Computed values

* Ta5WAs6 (Amm2, no. 38): HSE calculated band gap 0.00 eV
* Hf2Si (P-62m), (10-10) surface, 12.5 Å film: r2SCAN+SOC work function φ 3.91 eV
* Na10SrSn12 (I-43m), Mg substituting for Na (4-fold site), 1 in 20: PET-OMat-S+D3(BJ) (machine-learned potential) ΔE_sub 0.38 eV
* HfTa3Si2 (Fmm2, no. 42): r²SCAN a-axis length 5.085 Å, b 8.895 Å, unit cell dimension c 8.771 Å, mass per unit volume 13.02 g/cm³, mean nearest-neighbour distance 2.622 Å, shortest interatomic distance 2.542 Å
* wolframite-type magnesium tungstate, Y incorporated on the W sublattice (Y_{W}), 1 of 8 replaced: optB86b-vdW net spin magnetisation per cell 3.001 μ_B, maximum local spin moment 0.591 μ_B
* MgY3O (C2/m), B substituting for O, 1 in 7: r²SCAN ΔE_sub 5.86 eV
* BeZn2Te3 (Imm2, no. 44), (100) surface plane, t_film = 6.3 Å: HSE surface energy per unit area 0.33 J m-2
* Mg6InAl (P4/mmm, no. 123), Mn incorporated on the Mg sublattice (Mn_{Mg}) (next to 4 In and 8 Mg), 1 of 24 replaced: MS1 (remark: doubtful) net spin magnetisation per cell 3.598 μ_B
* Ag3SiTe4 (I-42m, no. 121), I incorporated on the Te sublattice (I_{Te}), 1 of 16 replaced: HSE03 DOS within ~0.4 eV of E_F 0.441 states/eV per atom
* SrCa2Au (P4/mmm): HISS DOS within ~0.4 eV of E_F 0.737 states/eV per atom
* SrSiO3 (Pm-3m), Ge substituting for Si, 1 in 8: GGA-PBEsol ΔE_sub 2.92 eV
* Co2Cu2Al (I4/mmm), (001) surface, 14.2 Å film: BEEF-vdW net spin moment 0.27 μB per atom
* Rh2MnSe6 (P-1, no. 2): HSE calculated band gap 0.00 eV
* Ag2FeCuAs2O8 (P-4, no. 81): optB86b-vdW net spin moment 0.31 μB per atom
* ScZrAl (I4mm, no. 107): HSE calculated band gap 0.00 eV
* SrLa2, film, in (110) orientation,, approximately 8 Å thick: HSE work function φ 2.69 eV